Simulation summary

Calculations on a pair of neutral Ti and Pb atoms in vacuum (lowest-lying state found, measured from the free-atom dissociation limit) with scalar-relativistic Hartree-Fock (remark: not checked against measurements) yield a pair interaction energy at an interatomic distance of 0.7 Å of 777.4 eV, a pair interaction energy at an interatomic distance of 0.8 Å of 470.5 eV and a pair interaction energy at an interatomic distance of 0.9 Å of 298.8 eV.
With scalar-relativistic r²SCAN, we obtain for an isolated pair of neutral Na and Br atoms (lowest electronic state found, relative to the separate atoms) (remark: not checked against measurements) a pair interaction energy at an interatomic distance of 1.8 Å of 0.086 eV and a pair interaction energy at an interatomic distance of 2 Å of -2.337 eV.
Calculations on a pair of neutral S and Sn atoms in vacuum (lowest-lying state found, measured from the free-atom dissociation limit) with scalar-relativistic LDA (remark: not checked against measurements) yield a pair interaction energy at an interatomic distance of 2 Å of -5.565 eV.
With scalar-relativistic r²SCAN, we obtain for a pair of neutral Ge and Pt atoms in vacuum (lowest-lying state found, measured from the free-atom dissociation limit) (remark: not checked against measurements) a pair interaction energy at an interatomic distance of 0.35 Å of 8599.3 eV, a pair interaction energy at an interatomic distance of 0.4 Å of 5881.3 eV, a pair interaction energy at an interatomic distance of 0.45 Å of 4150.3 eV, a pair interaction energy at an interatomic distance of 0.5 Å of 2974.4 eV, a pair interaction energy at an interatomic distance of 0.6 Å of 1554.9 eV and a pair interaction energy at an interatomic distance of 0.7 Å of 862.5 eV.
With scalar-relativistic PBE0, we obtain for a pair of neutral Ni and Nb atoms in vacuum (lowest-lying state found, measured from the free-atom dissociation limit) (remark: not checked against measurements) a pair interaction energy at an interatomic distance of 0.25 Å of 11591.6 eV, a pair interaction energy at an interatomic distance of 0.3 Å of 7459.1 eV, a pair interaction energy at an interatomic distance of 0.35 Å of 4990.2 eV, a pair interaction energy at an interatomic distance of 0.4 Å of 3476.5 eV, a pair interaction energy at an interatomic distance of 0.45 Å of 2474.8 eV and a pair interaction energy at an interatomic distance of 0.5 Å of 1806.5 eV.
With scalar-relativistic MP2, we obtain for a pair of neutral Al and Au atoms in vacuum (lowest-lying state found, measured from the free-atom dissociation limit) (remark: not checked against measurements) a pair interaction energy at an interatomic distance of 1.2 Å of 49.17 eV, a pair interaction energy at an interatomic distance of 1.3 Å of 30.42 eV, a pair interaction energy at an interatomic distance of 1.4 Å of 18.35 eV, a pair interaction energy at an interatomic distance of 1.5 Å of 10.46 eV, a pair interaction energy at an interatomic distance of 1.6 Å of 5.246 eV and a pair interaction energy at an interatomic distance of 1.8 Å of -0.472 eV.
Calculations on a pair of neutral Be and F atoms in vacuum (lowest-lying state found, measured from the free-atom dissociation limit) with scalar-relativistic LDA (remark: not checked against measurements) yield a pair interaction energy at an interatomic distance of 0.6 Å of 66.96 eV, a pair interaction energy at an interatomic distance of 0.7 Å of 33.94 eV, a pair interaction energy at an interatomic distance of 0.8 Å of 14.73 eV, a pair interaction energy at an interatomic distance of 0.9 Å of 3.933 eV, a pair interaction energy at an interatomic distance of 1 Å of -1.967 eV and a pair interaction energy at an interatomic distance of 1.1 Å of -5.049 eV.
Calculations on an isolated pair of neutral Ti and Zr atoms (lowest electronic state found, relative to the separate atoms) with scalar-relativistic MP2 (remark: not checked against measurements; less sure, as one determinant describes the pair poorly; far from CCSD(T), as second order isn't enough) yield a pair interaction energy at an interatomic distance of 1.6 Å of 0.885 eV and a pair interaction energy at an interatomic distance of 2 Å of -4.328 eV.
With scalar-relativistic CCSD(T), we obtain for a pair of neutral Mg and Br atoms in vacuum (lowest-lying state found, measured from the free-atom dissociation limit) (remark: not checked against measurements) a pair interaction energy at an interatomic distance of 0.5 Å of 869.0 eV, a pair interaction energy at an interatomic distance of 0.7 Å of 295.9 eV, a pair interaction energy at an interatomic distance of 0.8 Å of 179.0 eV, a pair interaction energy at an interatomic distance of 0.9 Å of 114.0 eV, a pair interaction energy at an interatomic distance of 1 Å of 76.00 eV and a pair interaction energy at an interatomic distance of 1.1 Å of 52.23 eV.
Calculations on an isolated pair of neutral N and Ni atoms (lowest electronic state found, relative to the separate atoms) with scalar-relativistic Hartree-Fock (remark: not checked against measurements) yield a pair interaction energy at an interatomic distance of 0.9 Å of 38.19 eV, a pair interaction energy at an interatomic distance of 1 Å of 23.83 eV, a pair interaction energy at an interatomic distance of 1.1 Å of 15.22 eV, a pair interaction energy at an interatomic distance of 1.2 Å of 10.20 eV, a pair interaction energy at an interatomic distance of 1.3 Å of 7.373 eV and a pair interaction energy at an interatomic distance of 1.4 Å of 5.070 eV.
With scalar-relativistic Hartree-Fock, we obtain for a pair of neutral Ru and Pb atoms in vacuum (lowest-lying state found, measured from the free-atom dissociation limit) (remark: not checked against measurements; lacks spin-orbit coupling, which matters here) a pair interaction energy at an interatomic distance of 1.8 Å of 12.15 eV, a pair interaction energy at an interatomic distance of 2 Å of 4.974 eV, a pair interaction energy at an interatomic distance of 2.2 Å of 1.805 eV and a pair interaction energy at an interatomic distance of 2.4 Å of 0.407 eV.
Calculations on a pair of neutral Kr and I atoms in vacuum (lowest-lying state found, measured from the free-atom dissociation limit) with scalar-relativistic ωB97M-V (remark: not checked against measurements) yield a pair interaction energy at an interatomic distance of 0.3 Å of 11135.6 eV, a pair interaction energy at an interatomic distance of 0.35 Å of 7619.0 eV, a pair interaction energy at an interatomic distance of 0.4 Å of 5279.8 eV, a pair interaction energy at an interatomic distance of 0.45 Å of 3744.5 eV, a pair interaction energy at an interatomic distance of 0.5 Å of 2750.7 eV and a pair interaction energy at an interatomic distance of 0.6 Å of 1597.8 eV.
With scalar-relativistic r²SCAN, we obtain for a pair of neutral Zn and Pb atoms in vacuum (lowest-lying state found, measured from the free-atom dissociation limit) (remark: not checked against measurements) a pair interaction energy at an interatomic distance of 0.8 Å of 530.1 eV, a pair interaction energy at an interatomic distance of 0.9 Å of 329.7 eV and a pair interaction energy at an interatomic distance of 1 Å of 208.3 eV.
Calculations on a pair of neutral S and Ba atoms in vacuum (lowest-lying state found, measured from the free-atom dissociation limit) with scalar-relativistic r²SCAN (remark: not checked against measurements) yield a pair interaction energy at an interatomic distance of 2 Å of -1.748 eV and a pair interaction energy at an interatomic distance of 2.2 Å of -4.075 eV.
Calculations on a pair of neutral Co and W atoms in vacuum (lowest-lying state found, measured from the free-atom dissociation limit) with scalar-relativistic r²SCAN (remark: not checked against measurements) yield a pair interaction energy at an interatomic distance of 0.3 Å of 10876.0 eV, a pair interaction energy at an interatomic distance of 0.35 Å of 7183.3 eV, a pair interaction energy at an interatomic distance of 0.4 Å of 4842.1 eV, a pair interaction energy at an interatomic distance of 0.45 Å of 3367.7 eV, a pair interaction energy at an interatomic distance of 0.5 Å of 2408.6 eV and a pair interaction energy at an interatomic distance of 0.6 Å of 1290.3 eV.
With scalar-relativistic CCSD(T), we obtain for a pair of neutral Cl and Y atoms in vacuum (lowest-lying state found, measured from the free-atom dissociation limit) (remark: not checked against measurements) a pair interaction energy at an interatomic distance of 1.4 Å of 24.20 eV, a pair interaction energy at an interatomic distance of 1.5 Å of 14.76 eV, a pair interaction energy at an interatomic distance of 1.6 Å of 8.139 eV, a pair interaction energy at an interatomic distance of 1.8 Å of 0.223 eV, a pair interaction energy at an interatomic distance of 2 Å of -3.491 eV and a pair interaction energy at an interatomic distance of 2.2 Å of -4.975 eV.